{"compound": "gaseous Co(NH2)(iPr-amd)", "system": "name: amido(N,N'-diisopropylacetamidinato)cobalt", "method": "G0W0@ωB97X-D3(BJ)//ωB97X-D3(BJ)", "remark": "not checked against measurements", "IE of occupied level 49, numbered from the top with degenerate levels merged [eV]": 26.7, "IE of occupied level 50, numbered from the top with degenerate levels merged [eV]": 28.9}